r2SCAN meta-GGA predicts that Zn3W3O8 [R-3m] has a shear modulus of 39 GPa and a modulus of elasticity of 106 GPa.
r2SCAN meta-GGA predicts that Rb₃AsSe₄ [#62] has a shear modulus of 8 GPa and a modulus of elasticity of 20 GPa.
r2SCAN+U gives Li2MnTiO4 [Imma] a shear modulus of 61 GPa and a modulus of elasticity of 155 GPa.
r2SCAN meta-GGA predicts that La₂Pd₆Cu [#225] has a shear modulus of 12 GPa and a modulus of elasticity of 36 GPa.
r2SCAN+rVV10 gives Cd₃SF₄ [#166] a shear modulus of 36 GPa and a modulus of elasticity of 97 GPa.
r2SCAN meta-GGA gives Lu₂Co₃O₇ [#58] a shear modulus of 67 GPa and a modulus of elasticity of 176 GPa.
r2SCAN+rVV10 gives RuOsTe₄ [#19] a shear modulus of 86 GPa and a modulus of elasticity of 211 GPa.
r2SCAN meta-GGA predicts that OsPd₁₁Au₄Sn₁₆ [#164] has a shear modulus of 30 GPa and a modulus of elasticity of 83 GPa.